{"formula": "Nb0.5Zr0.5C", "sg": "Fm-3m", "case": "statistically disordered mixed crystal", "xc": "r2SCAN", "volume per atom [Å³ per atom]": 12}
{"formula": "Nb2S9", "sg": "P-1", "case": "nitrogen substitutional on sulfur (N(S)), Wyck. 2i, x/a = 0.01, y/b = 0.58, z/c = 0.79", "xc": "r2SCAN+rVV10 with HSE06 band edges", "unpaired-spin count for q = 0": 1, "unpaired-spin count for q = -1": 0.00}
{"formula": "swedenborgite (NaBe4SbO7)", "case": "(0001) face, Sb-terminated, with 4 O beneath, from the bulk band edges", "xc": "HSE06", "conduction band minimum below the vacuum level [eV]": 1.1}
{"formula": "ScTiSbO6", "sg": "P-31c", "case": "missing scandium atom (v(Sc)), optimal growth conditions for forming the defect", "xc": "r2SCAN with HSE06 band edges", "remark": "further charges may be stable", "charge-state +3 formation energy (E_F at the VB maximum) [eV]": 3.25, "charge-state +2 formation energy (E_F at the VB maximum) [eV]": 3.87, "charge-state +1 formation energy (E_F at the VB maximum) [eV]": 4.90, "charge-state 0 formation energy (E_F at the VB maximum) [eV]": 6.74, "charge-state -3 formation energy (E_F at the VB maximum) [eV]": 9.85}
{"formula": "MnAl4", "sg": "Cm", "case": "(001) surface, ending in Mn over 2 Al", "xc": "r2SCAN", "work function φ [eV]": 4.1}
{"formula": "AlVO4", "sg": "P-1", "case": "chlorine substitutional on oxygen (Cl(O)), Wyck. 2i, x/a = 0.48, y/b = 0.38, z/c = 0.29", "xc": "r2SCAN with HSE06 band edges", "remark": "further charges may be stable", "unpaired-spin count for q = +1": 0.00, "unpaired-spin count for q = 0": 1}
{"formula": "anti-ThCr2Si2-type Gd2BiO2", "case": "neutral missing bismuth atom (v(Bi)), Bi-rich chemical potentials", "xc": "r2SCAN", "formation energy of the unrelaxed defect [eV]": 1.62, "change in total magnetic moment [Bohr magnetons]": 0.0}
{"formula": "BaSi6ON8", "sg": "Imm2", "case": "manganese substitutional on silicon (Mn(Si)), 8e site (0.2, 0.34, 0.97)", "xc": "r2SCAN with HSE06 band edges", "luminescence band width at 300 K for capture of a hole by the defect with charge -2 [eV]": 0.67}